Within PET-OMat-S (machine-learned potential), V7Co (Im-3m) is found to have a longitudinal speed of sound in a polycrystal of 5.896 km/s, a transverse speed of sound in a polycrystal of 2.280 km/s and an elastic Debye temperature of 327.9 K.
Within SevenNet-0 (machine-learned potential), AlInO3 (Pm-3m) is found to have a longitudinal speed of sound in a polycrystal of 6.746 km/s, a transverse speed of sound in a polycrystal of 3.344 km/s and an elastic Debye temperature of 514.4 K.
Within EAM (force field), Co3Zr (Pm-3m) is found to have a longitudinal speed of sound in a polycrystal of 5.553 km/s, a transverse speed of sound in a polycrystal of 2.804 km/s and an elastic Debye temperature of 394.3 K.
Within MACE-MPA-0 (machine-learned potential), La2Si2O7 (Fd-3m) is found to have a longitudinal speed of sound in a polycrystal of 7.466 km/s, a transverse speed of sound in a polycrystal of 4.092 km/s and an elastic Debye temperature of 602.1 K.